Calculated properties

Q: What does vdW-DF-cx give for a two-dimensional (2D) nanosheet of LuTlPI (180°-twisted bilayer, Tl-on-Lu stacking) (remark: doubtful)?
A: The E_vac − E_CBM is 4.09 eV.

Task: estimate the PET-MAD-S 1.6 (machine-learned potential) result for ZnCdS2 in P4/mmm (1 + 1 superlattice).
Answer: cell volume per atom 18.4 Å³ per atom

Task: estimate the PET-OMAD-S (machine-learned potential) result for In6AsPSb4 in P3m1 (1 + 1 superlattice).
Answer: elastic stiffness coefficient c44 19.23 GPa

Q: What does MACE-MPA-0 (machine-learned potential) give for rhombohedral NaLiTaNbO6 in R3, no. 146 (superlattice period 1 + 1)?
A: The modulus of rigidity (Hill average) is 56.50 GPa, the Young's modulus E in the Hill approximation is 142.2 GPa, the elastic stiffness coefficient c11 is 182.2 GPa, the elastic stiffness coefficient c12 is 49.28 GPa, the elastic stiffness coefficient c13 is 56.76 GPa and the elastic stiffness coefficient c33 is 195.1 GPa.

Q: What does revPBE+D3 give for a two-dimensional (2D) nanosheet of SnS2?
A: The calculated smallest valence-to-conduction band gap at the same k-point is 1.821 eV.

Q: What does HSEsol give for a two-dimensional (2D) nanosheet of SnZnTe2 (bilayer, 180° twist, Te on top of Te)?
A: The calculated electronic band gap is 0.80 eV.

Q: What does PBE+D3(BJ) give for hexagonal MoWS2Se2 in P-6m2, no. 187 (superlattice period 1 + 1)?
A: The electron effective mass m* is 0.64 m_e.

Task: estimate the r2SCAN+rVV10 result for a two-dimensional (2D) nanosheet of MoSTe (remark: doubtful).
Answer: ionization potential 4.62 eV

Task: estimate the GGA-PBEsol result for orthorhombic CsRbAu2Te2 in Pmm2, no. 25 (superlattice period 1 + 1).
Answer: electron effective mass m* 0.38 m_e

Task: estimate the GGA-PBEsol result for PtPdSi in I-4m2.
Answer: density of states N(E) averaged over approximately EF ± 0.4 eV 0.421 states/eV per atom

Task: estimate the WC result for monoclinic Pd2NiPtGe4 in Pm, no. 6 (superlattice period 1 + 1).
Answer: density of states N(E) averaged over approximately EF ± 0.4 eV 0.296 states/eV per atom

Task: estimate the GGA-PBEsol result for AgLi2Bi in Fm-3m (remark: doubtful: the cell's symmetry or starting geometry may have kept it from a lower structure).
Answer: density 7.639 g/cc, average nearest-neighbor distance 2.858 Å, a 6.601 Å and average bond length from Bi to its 8 closest atoms 2.858 Å

Q: What does SCAN give for HfTiV2C2N2 in P4/mmm (1 + 1 superlattice)?
A: The density of states N(E) averaged over approximately EF ± 0.4 eV is 0.543 states/eV per atom.

Task: estimate the WC result for Pb2CGe in R3m.
Answer: density of states N(E) averaged over approximately EF ± 0.4 eV 0.277 states/eV per atom

Q: What does GGA-PBE give for trigonal HfMoC2 in P-3m1, no. 164?
A: The ΔEf is -0.12 eV per atom.

Task: estimate the PET-MAD-S 1.6 (machine-learned potential) result for trigonal In2Ga2P2BiSb in P3m1, no. 156 (superlattice period 1 + 1).
Answer: modulus of rigidity (Hill average) 20.76 GPa, Young's modulus E in the Hill approximation 54.35 GPa, elastic stiffness coefficient c11 67.66 GPa, elastic stiffness coefficient c12 32.12 GPa, elastic stiffness coefficient c13 32.81 GPa and elastic stiffness coefficient c33 104.0 GPa

Q: What does HSE06@PBE give for orthorhombic SnPbSSe in Pmn2_1, no. 31 (superlattice period 4 + 4)?
A: The calculated electronic band gap is 0.84 eV.

Task: estimate the r²SCAN result for a two-dimensional (2D) nanosheet of MoSSe (remark: doubtful).
Answer: E_vac − E_CBM 3.70 eV

Q: What does vdW-DF-cx give for hexagonal CsCdBr3 in P6_3/mmc, no. 194 (remark: doubtful)?
A: The directional harmonic mean hole mass ⟨1/mh*⟩⁻¹ is 0.975 m_e.

Q: What does AM05 give for orthorhombic TaSbNb2C2S2 in Pmm2, no. 25 (superlattice period 1 + 1)?
A: The calculated electronic band gap is 0.00 eV.

Task: estimate the rev-vdW-DF2 result for Pb2Sn2TeSSe2 in P4/mmm (1 + 1 superlattice).
Answer: B0 46 GPa

Q: What does rSCAN give for V6NiSi in Pm-3 (1 + 1 superlattice)?
A: The highest spin magnetic moment among all atomic sites is 0.358 Bohr magnetons.

Q: What does r²SCAN give for trigonal Cd4TeSSe2 in P3m1, no. 156 (superlattice period 1 + 1)?
A: The cell volume per atom is 29.5 Å³ per atom.

Q: What does MACE-MPA-0 (machine-learned potential) give for tetragonal TiCrN2 in P4/nmm, no. 129 (superlattice period 2 + 2) (remark: not the ground state)?
A: The B0 is 199 GPa.

Q: What does HSE06@PBE give for a two-dimensional (2D) nanosheet of Sb2SeTe2 (180°-twisted bilayer, Te-on-Se stacking)?
A: The calculated smallest valence-to-conduction band gap at the same k-point is 0.739 eV.

Q: What does PET-OMAD-S (machine-learned potential) give for orthorhombic ZnPb4 in Ccce, no. 68?
A: The highest Γ-point phonon frequency of the simulation cell is 135.7 cm⁻¹.

Task: estimate the MACE-MPA-0 (machine-learned potential) result for monoclinic La2Pt4AlGeSi2 in P2_1/m, no. 11 (superlattice period 2 + 2).
Answer: ΔEf -1.08 eV per atom

Task: estimate the Stillinger-Weber (force field) result for trigonal Cd2Zn2Se2TeS in P3m1, no. 156 (superlattice period 1 + 1).
Answer: B0 67 GPa

Task: estimate the PET-OMat-S (machine-learned potential) result for a sheet of PtSSe (remark: doubtful: it includes the strain energy of another functional's geometry).
Answer: ΔEf -0.37 eV per atom

Q: What does r²SCAN give for HfMgZn4 in F-43m (1 + 1 superlattice) (remark: doubtful)?
A: The density of states N(E) averaged over approximately EF ± 0.4 eV is 0.518 states/eV per atom.

Task: estimate the rVV10 result for tetragonal MnFeNi in I4mm, no. 107 (remark: not the ground state; doubtful: the run may have ended in a false, metastable or unconverged electronic or spin state).
Answer: ΔEf 0.06 eV per atom

Q: What does PBE+D3(BJ) give for a two-dimensional (2D) nanosheet of ScBiSe2Te (remark: doubtful)?
A: The E_vac − E_CBM is 3.99 eV.